Task: estimate the PBEsol result for As3 Ba2 Li4 P1 [Amm2].
Answer: theoretical band gap E_g 0.00 eV

Q: What does PBEsol give for a (110) slab of In2 Se1 Sn1 [I-42d] (film thickness 9.0 Å)?
A: The γ_surf is 0.39 J/m2.